Computed values

hydrogen-passivated Si(100)-2×1 surface with one H bonded to each dimer Si atom, reaction Si-H* + SiMe3(NHSiMe3) → Si-NHSiMe3* + SiHMe3 (ligand's swap with surface hydrogen), 1.18 nm² supercell by r2SCAN+rVV10 => TS bond length of the new Si-N bond 1.87 angstrom, TS bond length of the new Si-H bond 1.81 angstrom, saddle-point distance R(Si···H) of the bond broken in the reaction 1.81 angstrom, saddle-point distance R(Si···N) of the bond broken in the reaction 1.99 angstrom